First-principles data

the aqueous reaction of HF with SiF3–NHSiH3 (a molecular model of silicon nitride) to cleave the Si–N linkage (6 further explicit waters, etchant at 1 mol/L, associative path) was studied in ωB97M-V/SMD//B3LYP-D4 (remark: this method missed its lab check), where its Gibbs energy of the reactant complex relative to the separated reactants (25 °C) equals 34.3 kJ/mol, its Gibbs energy of the first transition state relative to the separated reactants (Si-F forms and H transfer, 25 °C) equals 36.3 kJ/mol, its Gibbs energy of the first intermediate relative to the separated reactants (adduct, 25 °C) equals -13.0 kJ/mol, its Gibbs energy of the second transition state relative to the separated reactants (H transfer, 25 °C) equals -1.4 kJ/mol, its Gibbs energy of the second intermediate relative to the separated reactants (adduct, 25 °C) equals -22.6 kJ/mol and its Gibbs energy of the third transition state relative to the separated reactants (Si-O forms, 25 °C) equals -3.7 kJ/mol.

aqueous-phase scission of the silicon–oxygen bond in Si(OSiH3)F2-OSiH3 (a molecular model for SiO2) by H3PO4 (4 further explicit waters, etchant at 1 mol/L, associative path) was studied in PBE0-D3(BJ)/SMD//B3LYP-D4 (remark: this method missed its lab check), where its Gibbs energy of the reactant complex relative to the separated reactants (25 °C) equals 29.5 kJ/mol, its Gibbs energy of the first transition state relative to the separated reactants (Si-O forms, 25 °C) equals 49.7 kJ/mol, its Gibbs energy of the first intermediate relative to the separated reactants (adduct, 25 °C) equals 31.4 kJ/mol, its Gibbs energy of the second intermediate relative to the separated reactants (adduct, 25 °C) equals 46.5 kJ/mol, its Gibbs energy of the third transition state relative to the separated reactants (Si-O breaks, 25 °C) equals 56.4 kJ/mol and its Gibbs energy of the product complex relative to the separated reactants (25 °C) equals 46.1 kJ/mol.

Within PBE0-D3(BJ)/SMD//B3LYP-D4, aqueous Si-Ge oxidation by CH3CO3H (SiGe cluster model: Si(OH)3-Ge(SiH3)3) (3 further explicit waters, etchant at 1 mol/L, multistep oxidation) (remark: this method missed its lab check) is found to have a Gibbs energy of the reactant complex relative to the separated reactants (25 °C) of 11.5 kJ/mol, a Gibbs energy of the first transition state relative to the separated reactants (Si-O forms and H transfer, 25 °C) of 70.7 kJ/mol, a Gibbs energy of the intermediate relative to the separated reactants (adduct, 25 °C) of 56.3 kJ/mol, a Gibbs energy of the second transition state relative to the separated reactants (Ge-O forms, Si-Ge breaks and O-O breaks, 25 °C) of 61.2 kJ/mol and a Gibbs energy of the product complex relative to the separated reactants (25 °C) of -424.7 kJ/mol.

the aqueous cleavage of the Si-Si bond of Si(SiH3)F2-SiH3 (a cluster model of silicon) by OH⁻ (2 further explicit waters, etchant at 1 mol/L, associative path) was studied in PBE0-D3(BJ)/SMD//B3LYP-D4 (remark: this method missed its lab check), where its Gibbs energy of the reactant complex relative to the separated reactants (25 °C) equals 38.0 kJ/mol, its Gibbs energy of the first intermediate relative to the separated reactants (adduct, 25 °C) equals -59.9 kJ/mol, its Gibbs energy of the second transition state relative to the separated reactants (Si-Si breaks, 25 °C) equals -20.2 kJ/mol, its Gibbs energy of the second intermediate relative to the separated reactants (with the bond broken and a new group on the center, 25 °C) equals -31.3 kJ/mol, its Gibbs energy of the third transition state relative to the separated reactants (H transfer, 25 °C) equals -30.0 kJ/mol and its Gibbs energy of the product complex relative to the separated reactants (25 °C) equals -152.6 kJ/mol.

Within ωB97M-V/C-PCM//B3LYP-D4, Ge-Ge bond cleavage by HF in the germanium cluster model GeH2(GeH3)-GeH3 in water (2 further explicit waters, etchant at 1 mol/L, direct path with no adduct) (remark: this method missed its lab check) is found to have a Gibbs energy of the reactant complex relative to the separated reactants (25 °C) of 40.6 kJ/mol, a Gibbs energy of the transition state relative to the separated reactants (Ge-F forms, Ge-Ge breaks and 3 H transfers, 25 °C) of 199.7 kJ/mol and a Gibbs energy of the product complex relative to the separated reactants (25 °C) of 39.4 kJ/mol.

Within ωB97M-V/C-PCM//B3LYP-D4, the aqueous cleavage of the Sn-O bond of SnF3-OSi(OH)3 (a cluster model of a silicate of Sn) by acid hydrolysis with H3O⁺ (3 further explicit waters, etchant at 1 mol/L, hydrolysis) (remark: this method missed its lab check; includes the metal's uptake of water; the metal may hold too few waters; forms with a further bridge, which can be much lower, were left out) is found to have a Gibbs energy of the reactant complex relative to the separated reactants (25 °C) of -83.4 kJ/mol, a Gibbs energy of the transition state relative to the separated reactants (Sn-O breaks, 25 °C) of -41.8 kJ/mol and a Gibbs energy of the product complex relative to the separated reactants (25 °C) of -72.9 kJ/mol.

In–O scission by 2 HF(aq) in the In(OH)2(H2O)-OIn(OH)2(H2O) cluster representing In2O3 (3 further explicit waters, etchant at 1 mol/L, its parts already together, a path on which the metal first binds the new group) was studied in PBE0-D3(BJ)/SMD//B3LYP-D4 (remark: this method missed its lab check; includes the metal's uptake of water; the metal may hold too few waters; forms with a further bridge, which can be much lower, were left out), where its Gibbs energy of the reactant complex relative to the separated reactants (25 °C) equals -83.5 kJ/mol, its Gibbs energy of the first transition state relative to the separated reactants (In-F forms, 25 °C) equals -60.7 kJ/mol, its Gibbs energy of the first intermediate relative to the separated reactants (with the bond whole and a new group other than water on the metal, 25 °C) equals -91.2 kJ/mol, its Gibbs energy of the second transition state relative to the separated reactants (In-F forms, 25 °C) equals -62.9 kJ/mol, its Gibbs energy of the second intermediate relative to the separated reactants (with the bond whole and a new group other than water on the metal, 25 °C) equals -107.2 kJ/mol and its Gibbs energy of the third transition state relative to the separated reactants (In-O breaks, 25 °C) equals -71.6 kJ/mol.

Within DLPNO-CCSD(T)/CBS//B3LYP-D4 plus ωB97M-V/SMD solvation, the aqueous cleavage of the Si-H bond of SiH(SiH3)2-H (a cluster model of silicon) by HF (2 further explicit waters, etchant at 1 mol/L, associative path) (remark: this method missed its lab check) is found to have a Gibbs energy of the reactant complex relative to the separated reactants (25 °C) of 30.9 kJ/mol, a Gibbs energy of the first transition state relative to the separated reactants (Si-F forms and 2 H transfers, 25 °C) of 134.4 kJ/mol, a Gibbs energy of the intermediate relative to the separated reactants (adduct, 25 °C) of 128.4 kJ/mol and a Gibbs energy of the product complex relative to the separated reactants (25 °C) of -28.2 kJ/mol.

the aqueous cleavage of the Si-Si bond of SiH(SiH3)(OH)-SiH3 (a cluster model of silicon) by F⁻ with NH4⁺ (3 further explicit waters, etchant at 1 mol/L, its parts already together, associative path) was studied in DLPNO-CCSD(T)/CBS//B3LYP-D4 plus ωB97M-V/SMD solvation (remark: this method missed its lab check), where its Gibbs energy of the reactant complex relative to the separated reactants (25 °C) equals 21.5 kJ/mol, its Gibbs energy of the first transition state relative to the separated reactants (Si-F forms, 25 °C) equals 46.5 kJ/mol, its Gibbs energy of the first intermediate relative to the separated reactants (adduct, 25 °C) equals 37.5 kJ/mol, its Gibbs energy of the second transition state relative to the separated reactants (Si-Si breaks, 25 °C) equals 70.2 kJ/mol, its Gibbs energy of the second intermediate relative to the separated reactants (with the bond broken and a new group on the center, 25 °C) equals 57.5 kJ/mol and its Gibbs energy of the third transition state relative to the separated reactants (H transfer, 25 °C) equals 57.3 kJ/mol.

the aqueous cleavage of the Si-N bond of Si(OH)3-NHSiH3 (a cluster model of silicon nitride) by HF (6 further explicit waters, etchant at 1 mol/L, associative path) was studied in LC-ωPBE-D3(BJ)/SMD//B3LYP-D4 (remark: this method missed its lab check), where its Gibbs energy of the reactant complex relative to the separated reactants (25 °C) equals 20.0 kJ/mol, its Gibbs energy of the first transition state relative to the separated reactants (Si-F forms, 25 °C) equals 53.3 kJ/mol, its Gibbs energy of the intermediate relative to the separated reactants (adduct, 25 °C) equals -6.7 kJ/mol, its Gibbs energy of the second transition state relative to the separated reactants (Si-N breaks, 25 °C) equals 4.2 kJ/mol and its Gibbs energy of the product complex relative to the separated reactants (25 °C) equals -20.5 kJ/mol.

Within PBE0-D3(BJ)/SMD//B3LYP-D4, the aqueous cleavage of the Si-O bond of Si(OH)3-OB(OH)3⁻ (a cluster model of borosilicate glass) by F⁻ with NH4⁺ (3 further explicit waters, etchant at 1 mol/L, its parts already together, associative path) (remark: this method missed its lab check) is found to have a Gibbs energy of the reactant complex relative to the separated reactants (25 °C) of -2.6 kJ/mol, a Gibbs energy of the first transition state relative to the separated reactants (Si-F forms, 25 °C) of 49.8 kJ/mol, a Gibbs energy of the first intermediate relative to the separated reactants (adduct, 25 °C) of 38.2 kJ/mol, a Gibbs energy of the second intermediate relative to the separated reactants (adduct, 25 °C) of 40.0 kJ/mol, a Gibbs energy of the third transition state relative to the separated reactants (Si-O breaks, 25 °C) of 47.3 kJ/mol and a Gibbs energy of the product complex relative to the separated reactants (25 °C) of 21.8 kJ/mol.

Within PBE0-D3(BJ)/SMD//B3LYP-D4, Ge–Ge bond breaking in Ge(OH)3–GeH3 by hydrolysis under acid (H3O⁺) in aqueous medium, a molecular model of germanium (3 further explicit waters, etchant at 1 mol/L, associative path) (remark: this method missed its lab check; probably too high, as the hydronium must stay beside the bond) is found to have a Gibbs energy of the reactant complex relative to the separated reactants (25 °C) of 13.6 kJ/mol, a Gibbs energy of the first transition state relative to the separated reactants (Ge-O forms and H transfer, 25 °C) of 42.8 kJ/mol, a Gibbs energy of the first intermediate relative to the separated reactants (adduct, 25 °C) of 46.5 kJ/mol, a Gibbs energy of the second transition state relative to the separated reactants (Ge-Ge breaks and 2 H transfers, 25 °C) of 201.0 kJ/mol, a Gibbs energy of the second intermediate relative to the separated reactants (with the bond broken and a new group on the center, 25 °C) of 197.8 kJ/mol and a Gibbs energy of the product complex relative to the separated reactants (25 °C) of 47.0 kJ/mol.

the Si–Si bond-breaking reaction in H2O solution between the NH2O⁻ anion and an edge Si(OH)2-Si unit of the H-saturated Si10 cage representing a silicon (100) facet (3 further explicit waters, etchant at 1 mol/L, associative path) was studied in r²SCAN-D4/SMD//B3LYP-D4 (remark: this method missed its lab check), where its Gibbs energy of the reactant complex relative to the separated reactants (25 °C) equals -37.9 kJ/mol, its Gibbs energy of the first transition state relative to the separated reactants (Si-O forms, 25 °C) equals 5.8 kJ/mol, its Gibbs energy of the first intermediate relative to the separated reactants (adduct, 25 °C) equals -10.4 kJ/mol, its Gibbs energy of the second intermediate relative to the separated reactants (with the bond broken and a new group on the center, 25 °C) equals -38.7 kJ/mol, its Gibbs energy of the third transition state relative to the separated reactants (H transfer, 25 °C) equals -26.8 kJ/mol and its Gibbs energy of the product complex relative to the separated reactants (25 °C) equals -95.8 kJ/mol.

the aqueous cleavage of the Ti-N bond of Ti(OH)3-NHTi(OH)3 (a cluster model of the oxidised surface of a nitride of Ti) by HBr (3 further explicit waters, etchant at 1 mol/L, its parts already together, a path on which the metal first binds the new group) was studied in ωB97M-V/SMD//B3LYP-D4 (remark: this method missed its lab check; includes the metal's uptake of water; the metal may hold too few waters; forms with a further bridge, which can be much lower, were left out), where its Gibbs energy of the reactant complex relative to the separated reactants (25 °C) equals -63.7 kJ/mol, its Gibbs energy of the first transition state relative to the separated reactants (Ti-Br forms, 25 °C) equals -47.2 kJ/mol, its Gibbs energy of the intermediate relative to the separated reactants (with the bond whole and a new group other than water on the metal, 25 °C) equals -55.7 kJ/mol and its Gibbs energy of the product complex relative to the separated reactants (25 °C) equals -112.0 kJ/mol.

Within ωB97M-V/SMD//B3LYP-D4, the aqueous oxidation of the Ge-Ge bond of GeH3-GeH3 (a cluster model of germanium) by H2O2 with NH3 (3 further explicit waters, etchant at 1 mol/L, its parts already together, one-step oxidation) (remark: this method missed its lab check) is found to have a Gibbs energy of the reactant complex relative to the separated reactants (25 °C) of 26.2 kJ/mol, a Gibbs energy of the transition state relative to the separated reactants (2 Ge-O bonds form, Ge-Ge breaks and O-O breaks, 25 °C) of 147.1 kJ/mol and a Gibbs energy of the product complex relative to the separated reactants (25 °C) of -321.9 kJ/mol.

the combined attack of HF and H3O⁺ on a ScF2(H2O)-NHSc(OH)2(H2O) cluster representing ScN with Sc–N bond rupture in aqueous medium (3 further explicit waters, etchant at 1 mol/L, its parts already together, a path on which the metal first binds the new group) was studied in ωB97M-V/SMD//B3LYP-D4 (remark: this method missed its lab check; includes the metal's uptake of water; the metal may hold too few waters; forms with a further bridge, which can be much lower, were left out), where its Gibbs energy of the reactant complex relative to the separated reactants (25 °C) equals -173.0 kJ/mol, its Gibbs energy of the first transition state relative to the separated reactants (Sc-F forms, 25 °C) equals -140.7 kJ/mol, its Gibbs energy of the intermediate relative to the separated reactants (with the bond whole and a new group other than water on the metal, 25 °C) equals -199.8 kJ/mol, its Gibbs energy of the second transition state relative to the separated reactants (Sc-N breaks and H transfer, 25 °C) equals -140.7 kJ/mol and its Gibbs energy of the product complex relative to the separated reactants (25 °C) equals -270.3 kJ/mol.

Within r²SCAN-D4/SMD//B3LYP-D4, aqueous-phase scission of the silicon–oxygen bond in Si(OH)3-OSi(OSiH3)3 (a molecular model for SiO2) by H3PO4 (3 further explicit waters, etchant at 1 mol/L, associative path) (remark: this method missed its lab check) is found to have a Gibbs energy of the reactant complex relative to the separated reactants (25 °C) of 9.2 kJ/mol, a Gibbs energy of the first transition state relative to the separated reactants (Si-O forms, 25 °C) of 48.6 kJ/mol, a Gibbs energy of the first intermediate relative to the separated reactants (adduct, 25 °C) of 46.1 kJ/mol, a Gibbs energy of the second transition state relative to the separated reactants (H transfer, 25 °C) of 55.6 kJ/mol, a Gibbs energy of the second intermediate relative to the separated reactants (adduct, 25 °C) of 62.6 kJ/mol and a Gibbs energy of the third transition state relative to the separated reactants (Si-O breaks, 25 °C) of 66.4 kJ/mol.

Within PBE0-D3(BJ)/SMD//B3LYP-D4, the aqueous cleavage of the Si-C bond of SiF3-CH2CH2SiH3 (a cluster model of SiC or SiCO) by OH⁻ (3 further explicit waters, etchant at 1 mol/L, associative path) (remark: this method missed its lab check) is found to have a Gibbs energy of the reactant complex relative to the separated reactants (25 °C) of 34.3 kJ/mol, a Gibbs energy of the intermediate relative to the separated reactants (adduct, 25 °C) of -42.0 kJ/mol, a Gibbs energy of the second transition state relative to the separated reactants (Si-O forms, Si-C breaks and H transfer, 25 °C) of 96.0 kJ/mol and a Gibbs energy of the product complex relative to the separated reactants (25 °C) of -139.0 kJ/mol.

the aqueous cleavage of the Si-N bond of SiF3-N(SiH3)2 (a cluster model of silicon nitride) by HF (2 further explicit waters, etchant at 1 mol/L, associative path) was studied in PBE0-D3(BJ)/SMD//B3LYP-D4 (remark: this method missed its lab check), where its Gibbs energy of the reactant complex relative to the separated reactants (25 °C) equals 30.8 kJ/mol, its Gibbs energy of the first transition state relative to the separated reactants (Si-F forms and H transfer, 25 °C) equals 36.2 kJ/mol, its Gibbs energy of the first intermediate relative to the separated reactants (adduct, 25 °C) equals 15.3 kJ/mol, its Gibbs energy of the second transition state relative to the separated reactants (2 H transfers, 25 °C) equals 27.4 kJ/mol, its Gibbs energy of the second intermediate relative to the separated reactants (adduct, 25 °C) equals 6.7 kJ/mol and its Gibbs energy of the third transition state relative to the separated reactants (Si-O forms, 25 °C) equals 21.7 kJ/mol.

the oxidation of the Si–Ge bond in SiH(GeH3)(OH)-GeH3 (a cluster model of SiGe) by aqueous H2O2 in the presence of HCl (3 further explicit waters, etchant at 1 mol/L, its parts already together, multistep oxidation) was studied in ωB97M-V/SMD//B3LYP-D4 (remark: this method missed its lab check), where its Gibbs energy of the reactant complex relative to the separated reactants (25 °C) equals 16.4 kJ/mol, its Gibbs energy of the first transition state relative to the separated reactants (Si-O forms and H transfer, 25 °C) equals 42.6 kJ/mol, its Gibbs energy of the intermediate relative to the separated reactants (adduct, 25 °C) equals 37.3 kJ/mol, its Gibbs energy of the second transition state relative to the separated reactants (Ge-O forms, Si-Ge breaks, O-O breaks and H transfer, 25 °C) equals 93.3 kJ/mol and its Gibbs energy of the product complex relative to the separated reactants (25 °C) equals -450.7 kJ/mol.

Within ωB97M-V/SMD//B3LYP-D4, neutral hydrolysis in water of the Si–C linkage in SiF3–C6H5 (cluster model of a low-k film as made or after plasma exposure) (3 further explicit waters, in pure water, associative path) (remark: this method missed its lab check) is found to have a Gibbs energy of the reactant complex relative to the separated reactants (25 °C) of 20.2 kJ/mol, a Gibbs energy of the first transition state relative to the separated reactants (Si-O forms, 25 °C) of 27.5 kJ/mol, a Gibbs energy of the intermediate relative to the separated reactants (adduct, 25 °C) of 17.5 kJ/mol, a Gibbs energy of the second transition state relative to the separated reactants (Si-C breaks and 3 H transfers, 25 °C) of 121.4 kJ/mol and a Gibbs energy of the product complex relative to the separated reactants (25 °C) of -74.1 kJ/mol.

the aqueous oxidation of the Si-Sb bond of Si(OH)3-SbH2 (a cluster model of antimony-doped silicon) by HO2⁻ (3 further explicit waters, etchant at 1 mol/L, multistep oxidation) was studied in LC-ωPBE-D3(BJ)/SMD//B3LYP-D4 (remark: this method missed its lab check), where its Gibbs energy of the reactant complex relative to the separated reactants (25 °C) equals -16.3 kJ/mol, its Gibbs energy of the first transition state relative to the separated reactants (Si-O forms, 25 °C) equals 25.7 kJ/mol, its Gibbs energy of the intermediate relative to the separated reactants (adduct, 25 °C) equals 7.7 kJ/mol, its Gibbs energy of the second transition state relative to the separated reactants (Sb-O forms, Si-Sb breaks, O-O breaks and H transfer, 25 °C) equals 27.1 kJ/mol and its Gibbs energy of the product complex relative to the separated reactants (25 °C) equals -437.3 kJ/mol.

Within LC-ωPBE-D3(BJ)/SMD//B3LYP-D4, the aqueous oxidation of the Si-Si bond of SiH-Si at a corner of a ten-atom cage cut from silicon and capped with H, as on a (111) face (a cluster model of silicon) by H2SO5 (3 further explicit waters, etchant at 1 mol/L, its parts already together, one-step oxidation) (remark: this method missed its lab check) is found to have a Gibbs energy of the reactant complex relative to the separated reactants (25 °C) of 22.4 kJ/mol, a Gibbs energy of the transition state relative to the separated reactants (2 Si-O bonds form, Si-Si breaks, O-O breaks and 2 H transfers, 25 °C) of 159.9 kJ/mol and a Gibbs energy of the product complex relative to the separated reactants (25 °C) of -438.6 kJ/mol.

Within PBE0-D3(BJ)/SMD//B3LYP-D4, the aqueous hydrolysis of the silicon model compound Si(OH)3-SiH2SiH3 at the Si-Si bond (3 further explicit waters, in pure water, associative path) (remark: this method missed its lab check) is found to have a Gibbs energy of the reactant complex relative to the separated reactants (25 °C) of 4.0 kJ/mol, a Gibbs energy of the first intermediate relative to the separated reactants (adduct, 25 °C) of 51.3 kJ/mol, a Gibbs energy of the second transition state relative to the separated reactants (Si-Si breaks and H transfer, 25 °C) of 85.3 kJ/mol, a Gibbs energy of the second intermediate relative to the separated reactants (with the bond broken and a new group on the center, 25 °C) of 51.7 kJ/mol, a Gibbs energy of the third transition state relative to the separated reactants (2 H transfers, 25 °C) of 57.6 kJ/mol and a Gibbs energy of the product complex relative to the separated reactants (25 °C) of -73.7 kJ/mol.